We ran DFT-HSE06 on the (100) surface plane of AgZnGa in I4mm (12.1-Å-thick slab) (remark: doubtful: it includes the strain energy of another functional's geometry) and found that its surface energy γ is 0.74 J/m².

When the (110) surface plane of Cs<sub>2</sub>Pt<sub>2</sub>NiSe<sub>4</sub> in Fmmm (11.3-Å-thick slab) is calculated with DFT-PBEsol, the surface energy γ is 0.80 J/m².

We ran DFT (LDA) on the (11-20) surface plane of GeSi<sub>6</sub>C in R3m (5.5-Å-thick slab) (remark: doubtful: it includes the strain energy of another functional's geometry) and found that its surface energy γ is 1.23 J/m².

When the (11-20) surface plane of PtAgCu<sub>2</sub> in R-3m (6.8-Å-thick slab) is calculated with DFT-r2SCAN, the surface energy γ is 1.59 J/m².

When the (001) surface plane of LaScO<sub>3</sub> (lanthanum scandium oxide) in P2<sub>1</sub>/m (19.2-Å-thick slab) is calculated with HISS+SOC (remark: doubtful: it includes the strain energy of another functional's geometry), the surface energy γ is 0.68 J/m².

We ran DFT-r2SCAN on the (11-20) surface of C40 TiSi2 in P6222 (3.9 Å film) and found that its surface energy γ is 1.83 J/m².

We ran PET-MAD-S 1.6 (machine-learned potential) on the (010) surface plane of PtAg<sub>3</sub> in C2/m (5.7-Å-thick slab) and found that its surface energy γ is 1.34 J/m².

When the (100) surface plane of VCo<sub>4</sub>Ga<sub>3</sub> in I4/mmm (8.0-Å-thick slab) is calculated with DFT-PBEsol, the surface energy γ is 1.85 J/m².

When the (010) surface of SrS2 in C2/c (6.7 Å film) is calculated with MACE-MPA-0 (machine-learned potential), the surface energy γ is 0.75 J/m².

When the (001) surface plane of Y<sub>3</sub>Cu<sub>4</sub>Si<sub>2</sub> in C2/m (15.3-Å-thick slab) is calculated with HISS (remark: doubtful: it includes the strain energy of another functional's geometry), the surface energy γ is 1.21 J/m².

We ran vdW-DF3-opt1 on the (10-10) surface plane of Cs<sub>3</sub>AuO (caesium auride oxide) in P6<sub>3</sub>/mmc (20.1-Å-thick slab) (remark: doubtful: it includes the strain energy of another functional's geometry) and found that its surface energy γ is 0.15 J/m².

We ran r2SCAN+SOC on the (100) surface plane of TaPd in P4/nmm (9.8-Å-thick slab) and found that its surface energy γ is 2.72 J/m².

When the (010) surface plane of TiIr<sub>2</sub> in Cmmm (11.8-Å-thick slab) is calculated with DFT-PBEsol, the surface energy γ is 3.22 J/m².

We ran DFT-r2SCAN on the (110) surface of RuFe2Al3 in P4/mmm (8.2 Å film) (remark: doubtful: it includes the strain energy of another functional's geometry) and found that its surface energy γ is 1.72 J/m².

When the (001) surface plane of Co<sub>3</sub>PtNi<sub>2</sub> in I4<sub>1</sub>/amd (10.5-Å-thick slab) is calculated with DFT-r2SCAN, the surface energy γ is 2.58 J/m².

When the (100) surface plane of Rh<sub>5</sub>Ge<sub>3</sub> in Pbam (5.4-Å-thick slab) is calculated with DFT-HSE06 (remark: doubtful: it includes the strain energy of another functional's geometry), the surface energy γ is 1.76 J/m².

We ran rigid-ion Morse (force field) on the (100) surface plane of GeO<sub>2</sub> (germanium oxide) in C2/m (13.7-Å-thick slab) and found that its surface energy γ is 1.43 J/m².

We ran r2SCAN+rVV10 on the (110) surface of MgTiCuIn in P4mm (8.5 Å film) and found that its surface energy γ is 1.36 J/m².

We ran r2SCAN+SOC on the (101) surface plane of WGe<sub>2</sub> (tungsten digermanide) in I4/mmm (6.1-Å-thick slab) and found that its surface energy γ is 1.63 J/m².

When the (101) surface plane of Nb<sub>2</sub>Pt in I4/mcm (12.0-Å-thick slab) is calculated with DFT-PBEsol, the surface energy γ is 2.63 J/m².

When the (111) surface of Tl2PtCl6 in Fm-3m (5.6 Å film) is calculated with DFT-PBEsol, the surface energy γ is 0.06 J/m².

When the (11-20) surface of AgCu3Ni2Sn2 in R-3m (4.3 Å film) is calculated with DFT (LDA) (remark: doubtful: it includes the strain energy of another functional's geometry), the surface energy γ is 1.31 J/m².

We ran PET-OMat-S (machine-learned potential) on the (110) surface of Nb5Cr4Fe in P4/mmm (4.3 Å film) and found that its surface energy γ is 2.18 J/m².

When the (010) surface plane of ordered Cs<sub>0.2</sub>K<sub>0.8</sub>H in C2/m (8.1-Å-thick slab) is calculated with DFT-PBEsol, the surface energy γ is 0.28 J/m².

When the (110) surface plane of Cr<sub>3</sub>Si<sub>4</sub> in I4/mmm (10.7-Å-thick slab) is calculated with PET-OMat-S (machine-learned potential), the surface energy γ is 1.80 J/m².

We ran DFT-HSE06 on the (110) surface plane of YScN<sub>2</sub> in I4<sub>1</sub>/amd (6.6-Å-thick slab) and found that its surface energy γ is 2.19 J/m².

We ran optB86b-vdW on the (10-10) surface of BaCa6 in R-3 (9.5 Å film) (remark: doubtful: it includes the strain energy of another functional's geometry) and found that its surface energy γ is 0.56 J/m².

We ran PET-MAD-S 1.6 (machine-learned potential) on the (0001) surface plane of Nb<sub>3</sub>W in R-3m (3.7-Å-thick slab) and found that its surface energy γ is 2.84 J/m².

When the (100) surface of CaYSe2F in P4/nmm (5.9 Å film) is calculated with DFT-r2SCAN (remark: doubtful: the cell's symmetry or starting geometry may have kept it from a lower structure), the surface energy γ is 0.92 J/m².

When the (100) surface plane of YCuSb<sub>2</sub> in P4/nmm (4.3-Å-thick slab) is calculated with MACE-MPA-0 (machine-learned potential), the surface energy γ is 0.62 J/m².

We ran vdW-DF3-opt1 on the (10-11) surface of CoPt2Al4 in R-3m (10.7 Å film) (remark: doubtful: it includes the strain energy of another functional's geometry) and found that its surface energy γ is 1.97 J/m².

When the (0001) surface plane of Ti<sub>4</sub>Co<sub>3</sub> in P6<sub>3</sub>/m (8.4-Å-thick slab) is calculated with DFT-r2SCAN, the surface energy γ is 2.34 J/m².